First-principles data

Q: What does r²SCAN give for Hf$_{4}$CdC$_{3}$ (P6$_{3}$/mmc)?
A: The E$_{form}$ is -0.96 eV atom⁻¹.

Task: estimate the MACE-MPA-0 (machine-learned potential) result for InTaO$_{4}$ (C2).
Answer: E$_{form}$ -2.48 eV atom⁻¹

Q: What does GFN1-xTB (tight binding) give for SnGe (Amm2)?
A: The V/N is 20.2 A^3/atom.

Task: estimate the evGW0@r²SCAN result for BaCaZr$_{2}$O$_{6}$ (P4/mmm) (constrained to the BaCaTi$_{2}$O$_{6}$ lattice).
Answer: calculated E$_{g}$^dir 5.496 eV